First-principles data

crystal	symmetry	system	functional	result
CoNiB2	Amm2	+3% biaxial strain parallel to (001), zero out-of-plane strain	LDA	density of states within about 0.2 eV of the Fermi energy 0.554 states/eV per atom; average Fermi velocity 3.112 10⁵ m/s
Pt3Pd2Ni2	R3m	-	PBEsol	density of states within about 0.2 eV of the Fermi energy 1.688 states/eV per atom; spin polarisation of the electronic states near the Fermi level -47.01 %; maximum atom-resolved spin moment 0.866 μB